## rutile SnO2 (P42/mnm), Co on Sn's site, charge -1, spin 2, about D2h symmetry, nucleus: Sn with 6 O at 2.04 to 2.09 Å, 3.15 Å from the atom with the most spin, mean of 2 alike
DD-PBE0 on HSE06 geometries results
remark: the isotropic part lacks core polarization
isotropic component of the tin-119 hyperfine tensor: 37.0 MHz
axial component b of the tin-119 hyperfine tensor (A∥ = A_iso + 2b): 0.54 MHz